crystal	system	method	remark	result
amorphous In-Ga oxide (In:Ga = 1:5)	Ga atom (bonded to 5 O at 1.88 to 2.05 Å), defect-free, quenched sample 3	r²SCAN	such values missed their lab check; a learned potential made the glass; the sign means little, as η is near 1	quadrupole coupling C_Q of ⁷¹Ga 22.3 MHz; field-gradient asymmetry η 0.91
Ga2O3 with an amorphous structure	Ga atom (bonded to 4 O; 3.88 Å from the defect) at interstitial H (charge -1; as a hydroxyl; nearest metals Ga at 2.4 Å, Ga at 2.5 Å, Ga at 2.7 Å, Ga at 2.9 Å and Ga at 3.2 Å)	HSE06 on r²SCAN geometries	such values missed their lab check; a learned potential made the glass; metals trap two of the electrons; includes a lasting rearrangement of the glass	quadrupole coupling C_Q of ⁷¹Ga 15.9 MHz
amorphous Ga-Zn oxide (Ga:Zn = 2:1)	Ga atom (bonded to 4 O; 3.51 Å from the defect) at an O vacancy with one H 2.8 Å away (charge -1; as H on metal; the missing O was bonded to 2 Ga and 1 Zn; the metals nearest to the vacant site are Ga at 1.5 Å, Ga at 1.5 Å, Zn at 2.6 Å, Ga at 3.5 Å and Zn at 3.5 Å)	r²SCAN	such values missed their lab check; a learned potential made the glass; metals trap two of the electrons	quadrupole coupling C_Q of ⁷¹Ga 9.1 MHz; field-gradient asymmetry η 0.19
a-Ga-Zn-O (cation ratio Ga:Zn = 5:1)	Ga atom (bonded to 4 O at 1.80 to 1.85 Å), defect-free, quenched sample 7	r²SCAN	such values missed their lab check; a learned potential made the glass	quadrupole coupling C_Q of ⁷¹Ga 13.1 MHz; field-gradient asymmetry η 0.38
a-In-Ga-O (cation ratio In:Ga = 1:2)	Ga atom (bonded to 5 O; 3.39 Å from the defect) at an O vacancy holding one H (charge -1; as H on metal; the missing O was bonded to 1 In and 3 Ga; nearest metals Ga at 1.4 Å, Ga at 2.0 Å, Ga at 2.3 Å, In at 3.1 Å and Ga at 3.3 Å)	HSE06 on r²SCAN geometries	such values missed their lab check; a learned potential made the glass; metals trap two of the electrons, and in HSE06 such forms are almost never as stable as charge +1	quadrupole coupling C_Q of ⁷¹Ga 18.3 MHz